Calculated properties

crystal	symmetry	theory	remark	result
ZrAl₂B₆	R-3m	r²SCAN	-	volume 9 A^3/atom
GeS₂	P3₁21	HSE	without LO-TO splitting	maximum zone-center phonon frequency (no LO-TO splitting) 420 cm-1